First-principles data

Compound & System & Method & Remark & Result \\
\hline
amorphous InGaO_x (In/Ga = 3/1) & O atom (bonded to 4 In; 3.79 Å from the defect) at an O vacancy (charge +2; the missing O was bonded to 3 In; nearest metals In at 2.4 Å, In at 2.6 Å, In at 2.8 Å, In at 2.8 Å and Ga at 2.9 Å) & r²SCAN & such values missed their lab check; a learned potential made the glass & ¹⁷O NMR quadrupolar coupling parameter C_Q 3.06 MHz; electric field gradient asymmetry parameter 0.39 \\
amorphous InGaO_x (In/Ga = 1/2) & O atom (bonded to 1 In and 2 Ga; 3.48 Å from the defect) (the higher in coupling of 2 such) at an O vacancy (charge 0; the missing O was bonded to 3 Ga; nearest metals Ga at 1.6 Å, Ga at 2.0 Å, Ga at 2.1 Å, In at 3.3 Å and Ga at 3.4 Å) & HSE06 on r2SCAN geometries & such values missed their lab check; a learned potential made the glass; includes a lasting rearrangement of the glass & ¹⁷O NMR quadrupolar coupling parameter C_Q 4.43 MHz \\
amorphous InZnO_x (In/Zn = 1/2) & O atom (bonded to 4 Zn; 3.14 Å from the defect) at an O vacancy with one H 3.9 Å away (charge -1; as H on metal; the missing O was bonded to 1 In and 3 Zn; the metals nearest to the vacant site are In at 1.7 Å, Zn at 1.8 Å, In at 2.4 Å, In at 2.5 Å and Zn at 3.2 Å) & LAK on r2SCAN geometries & such values missed their lab check; a learned potential made the glass; it may ionize in a larger cell; metals trap two of the electrons, and in HSE06 such forms are almost never as stable as charge +1; includes a lasting rearrangement of the glass & ¹⁷O NMR quadrupolar coupling parameter C_Q -1.43 MHz \\
amorphous In-Ga-Zn-O (In:Ga:Zn = 1:3:6) & O atom (bonded to 1 In, 1 Ga and 2 Zn; 3.57 Å from the defect) at an O vacancy (charge 0; the missing O was bonded to 4 Zn; nearest metals Zn at 1.6 Å, Zn at 1.8 Å, Zn at 1.9 Å, Zn at 2.6 Å and Ga at 3.5 Å) & LAK on r2SCAN geometries & such values missed their lab check; a learned potential made the glass & ¹⁷O NMR quadrupolar coupling parameter C_Q -3.47 MHz \\
amorphous In-Ga-Zn-O (In:Ga:Zn = 1:3:2) & O atom (of a hydroxyl; neighbours Ga at 1.98 Å (which has 3 O), Ga at 2.14 Å (5 O), In at 2.26 Å (5 O); H at 0.973 Å; 0.97 Å from the defect) at interstitial H (charge -1; as a hydroxyl; nearest metals Ga at 2.4 Å, Ga at 2.7 Å, Ga at 2.7 Å, Zn at 2.7 Å and Zn at 2.7 Å) & LAK on r2SCAN geometries & such values missed their lab check; a learned potential made the glass; metals trap two of the electrons, and in HSE06 such forms are almost never as stable as charge +1; includes a lasting rearrangement of the glass & ¹⁷O NMR quadrupolar coupling parameter C_Q -5.98 MHz; electric field gradient asymmetry parameter 0.39 \\
amorphous InGaO_x (In/Ga = 1/1) & O atom (bonded to 3 Ga; 2.11 Å from the defect) at interstitial H (charge +1; as a hydroxyl; nearest metals Ga at 2.5 Å, In at 2.6 Å, In at 2.9 Å, Ga at 3.1 Å and Ga at 3.2 Å) & HSE06 on r2SCAN geometries & such values missed their lab check; a learned potential made the glass; the sign means little, as η is near 1 & ¹⁷O NMR quadrupolar coupling parameter C_Q 3.77 MHz \\
amorphous InZnO_x (In/Zn = 5/1) & O atom (bonded to 3 In and 1 Zn at 1.97 to 2.22 Å), defect-free, quenched sample 7 & LAK on r2SCAN geometries & such values missed their lab check; a learned potential made the glass & ¹⁷O NMR quadrupolar coupling parameter C_Q -1.50 MHz \\
amorphous In-Ga-Zn-O (In:Ga:Zn = 1:1:4) & O atom (bonded to 1 In, 1 Ga and 1 Zn; 3.84 Å from the defect) at an O vacancy with one H 2.1 Å away (charge -1; as H on metal; the missing O was bonded to 1 Ga and 2 Zn; the metals nearest to the vacant site are Ga at 1.5 Å, Zn at 1.6 Å, Zn at 1.9 Å, Ga at 3.3 Å and Zn at 3.4 Å) & HSE06 on r2SCAN geometries & such values missed their lab check; a learned potential made the glass; it may ionize in a larger cell; metals trap two of the electrons, and in HSE06 such forms are almost never as stable as charge +1 & ¹⁷O NMR quadrupolar coupling parameter C_Q 5.45 MHz \\
amorphous In-Ga-Zn-O (In:Ga:Zn = 1:2:1) & O atom (bonded to 3 Ga; 3.84 Å from the defect) at an O vacancy (charge +2; the missing O was bonded to 1 In, 1 Ga and 1 Zn; nearest metals In at 2.1 Å, Zn at 2.3 Å, Ga at 2.6 Å, Ga at 3.7 Å and Ga at 3.9 Å) & r²SCAN & such values missed their lab check; a learned potential made the glass & ¹⁷O NMR quadrupolar coupling parameter C_Q 5.19 MHz; electric field gradient asymmetry parameter 0.41 \\
amorphous In-Ga-Zn oxide (In:Ga:Zn = 1:1:2) & O atom (bonded to 2 In and 1 Zn; 3.84 Å from the defect) at an O vacancy (charge +2; the missing O was bonded to 2 In and 2 Zn; nearest metals Zn at 2.3 Å, In at 2.3 Å, In at 2.3 Å, Zn at 2.8 Å and Zn at 3.2 Å) & HSE06 on r2SCAN geometries & such values missed their lab check; a learned potential made the glass & ¹⁷O NMR quadrupolar coupling parameter C_Q 5.91 MHz \\
amorphous Ga2O3 & O atom (bonded to 2 Ga; 3.69 Å from the defect) at an O vacancy (charge 0; the missing O was bonded to 3 Ga; nearest metals Ga at 2.1 Å, Ga at 2.1 Å, Ga at 2.3 Å, Ga at 3.0 Å and Ga at 3.2 Å) & HSE06 on r2SCAN geometries & such values missed their lab check; a learned potential made the glass & ¹⁷O NMR quadrupolar coupling parameter C_Q 5.80 MHz \\
amorphous In-Ga-Zn oxide (In:Ga:Zn = 2:3:1) & O atom (bonded to 2 Ga; to 2 Ga and 1 Zn without the defect; 2.53 Å from the defect) at an O vacancy with one H 2.0 Å away (charge -1; as H on metal; the missing O was bonded to 1 In and 2 Ga; the metals nearest to the vacant site are In at 1.5 Å, Ga at 2.0 Å, Ga at 2.6 Å, Zn at 3.3 Å and Ga at 3.4 Å) & HSE06 on r2SCAN geometries & such values missed their lab check; a learned potential made the glass; it may ionize in a larger cell; metals trap two of the electrons, and in HSE06 such forms are almost never as stable as charge +1; the sign means little, as η is near 1 & ¹⁷O NMR quadrupolar coupling parameter C_Q 4.55 MHz \\
amorphous In-Ga-Zn-O (In:Ga:Zn = 10:1:1) & O atom (bonded to 3 In; 3.11 Å from the defect) at an O vacancy holding one H (charge -1; as H on metal; the missing O was bonded to 4 In; nearest metals In at 2.0 Å, In at 2.0 Å, In at 2.5 Å, In at 2.5 Å and Zn at 3.4 Å) & LAK on r2SCAN geometries & such values missed their lab check; a learned potential made the glass; it may ionize in a larger cell; metals trap two of the electrons, and in HSE06 such forms are almost never as stable as charge +1 & ¹⁷O NMR quadrupolar coupling parameter C_Q 3.59 MHz \\
amorphous GaZnO_x (Ga/Zn = 2/1) & O atom (neighbours Ga at 1.83 Å (which has 4 O), Ga at 1.85 Å (4 O), Zn at 1.97 Å (4 O); 3.06 Å from the defect) at an O vacancy (charge +2; the missing O was bonded to 3 Ga; nearest metals Ga at 2.7 Å, Ga at 2.7 Å, Ga at 3.3 Å, Zn at 3.3 Å and Ga at 3.3 Å) & HSE06 on r2SCAN geometries & such values missed their lab check; a learned potential made the glass & ¹⁷O NMR quadrupolar coupling parameter C_Q 5.93 MHz; electric field gradient asymmetry parameter 0.63 \\
amorphous In-Ga-Zn-O (In:Ga:Zn = 5:1:3) & O atom (bonded to 2 In and 2 Zn; 3.97 Å from the defect) at interstitial H (charge +1; as a hydroxyl; nearest metals Zn at 2.6 Å, In at 2.6 Å, In at 2.7 Å, In at 2.7 Å and In at 2.8 Å) & LAK on r2SCAN geometries & such values missed their lab check; a learned potential made the glass & ¹⁷O NMR quadrupolar coupling parameter C_Q 2.49 MHz \\
amorphous Ga-Zn oxide (Ga:Zn = 1:1) & O atom (bonded to 2 Ga and 1 Zn; 2.89 Å from the defect) at an O vacancy holding one H (charge +1; as H on metal; the missing O was bonded to 2 Ga and 1 Zn; nearest metals Ga at 1.8 Å, Zn at 2.1 Å, Ga at 2.8 Å, Zn at 2.9 Å and Ga at 3.2 Å) & HSE06 on r2SCAN geometries & such values missed their lab check; a learned potential made the glass & ¹⁷O NMR quadrupolar coupling parameter C_Q 5.15 MHz \\
amorphous GaZnO_x (Ga/Zn = 5/1) & O atom (bonded to 2 Ga and 1 Zn; 3.18 Å from the defect) at interstitial H (charge +1; as a hydroxyl; nearest metals Ga at 2.4 Å, Ga at 2.5 Å, Ga at 2.7 Å, Ga at 3.1 Å and Ga at 3.4 Å) & r²SCAN & such values missed their lab check; a learned potential made the glass; includes a lasting rearrangement of the glass & ¹⁷O NMR quadrupolar coupling parameter C_Q 5.93 MHz; electric field gradient asymmetry parameter 0.40 \\
amorphous In-Ga-Zn oxide (In:Ga:Zn = 2:1:1) & O atom (bonded to 2 In, 1 Ga and 1 Zn; 3.83 Å from the defect) at interstitial H (charge +1; as a hydroxyl; nearest metals Zn at 2.5 Å, In at 2.6 Å, Zn at 2.7 Å, Ga at 2.9 Å and Zn at 2.9 Å) & LAK on r2SCAN geometries & such values missed their lab check; a learned potential made the glass; includes a lasting rearrangement of the glass & ¹⁷O NMR quadrupolar coupling parameter C_Q -3.62 MHz \\
amorphous In-Ga-Zn-O (In:Ga:Zn = 3:2:1) & O atom (bonded to 2 Ga and 1 Zn at 1.85 to 2.00 Å), defect-free, quenched sample 4 & LAK on r2SCAN geometries & such values missed their lab check; a learned potential made the glass & ¹⁷O NMR quadrupolar coupling parameter C_Q 5.30 MHz \\
amorphous In-Ga-Zn-O (In:Ga:Zn = 4:1:1) & O atom (bonded to 3 In; 2.90 Å from the defect) at an O vacancy with one H 4.0 Å away (charge -1; as H on metal; the missing O was bonded to 4 In; the metals nearest to the vacant site are In at 1.7 Å, In at 1.9 Å, In at 2.0 Å, Zn at 3.7 Å and Ga at 3.8 Å) & r²SCAN & such values missed their lab check; a learned potential made the glass; metals trap two of the electrons, and in HSE06 such forms are almost never as stable as charge +1 & ¹⁷O NMR quadrupolar coupling parameter C_Q 4.34 MHz; electric field gradient asymmetry parameter 0.55 \\
amorphous InZnO_x (In/Zn = 1/3) & O atom (of a hydroxyl; neighbours Zn at 2.07 Å (which has 4 O), In at 2.22 Å (6 O), In at 2.35 Å (6 O); H at 0.974 Å; 0.97 Å from the defect) at interstitial H (charge +1; as a hydroxyl; nearest metals Zn at 2.4 Å, In at 2.5 Å, Zn at 2.5 Å, In at 2.6 Å and Zn at 3.0 Å) & HSE06 on r2SCAN geometries & such values missed their lab check; a learned potential made the glass & ¹⁷O NMR quadrupolar coupling parameter C_Q -5.59 MHz; electric field gradient asymmetry parameter 0.44 \\
amorphous GaZnO_x (Ga/Zn = 1/5) & O atom (bonded to 1 Ga and 2 Zn; 2.75 Å from the defect) at an O vacancy holding one H (charge +1; as H on metal; the missing O was bonded to 1 Ga and 3 Zn; nearest metals Ga at 1.7 Å, Zn at 2.0 Å, Zn at 2.3 Å, Zn at 2.4 Å and Zn at 3.4 Å) & HSE06 on r2SCAN geometries & such values missed their lab check; a learned potential made the glass & ¹⁷O NMR quadrupolar coupling parameter C_Q 4.96 MHz \\
amorphous InZnO_x (In/Zn = 2/1) & O atom (bonded to 1 In and 3 Zn; 2.97 Å from the defect) at interstitial H (charge -1; as H on metal; nearest metals Zn at 1.7 Å, In at 1.9 Å, In at 2.7 Å, In at 3.1 Å and In at 3.2 Å) & HSE06 on r2SCAN geometries & such values missed their lab check; a learned potential made the glass; usually not the lowest form at this charge; the sign means little, as η is near 1 & ¹⁷O NMR quadrupolar coupling parameter C_Q -2.68 MHz \\
amorphous InZnO_x (In/Zn = 1/5) & O atom (bonded to 4 Zn at 1.94 to 2.03 Å), defect-free, quenched sample 3 & r2SCAN with semicore states & such values missed their lab check; a learned potential made the glass & ¹⁷O NMR quadrupolar coupling parameter C_Q -2.34 MHz \\